We ran LAK on r²SCAN geometries on an O atom (neighbours Ga at 1.92 Å (which has 4 O), In at 2.16 Å (5 O), In at 2.26 Å (5 O), In at 2.49 Å (5 O); 2.73 Å from the defect) at an O vacancy holding one H (charge +1; as H on metal; the missing O was bonded to 2 In, 1 Ga and 1 Zn; nearest metals Ga at 2.0 Å, In at 2.0 Å, In at 2.5 Å, Zn at 2.8 Å and Zn at 3.5 Å) in InGaZnO4 in a low-density amorphous state at 4.75 g/cm³ (remark: such values missed their lab check; a learned potential made the glass) and found that its ¹⁷O quadrupolar coupling constant C_Q is 2.30 MHz and its η (EFG) is 0.71.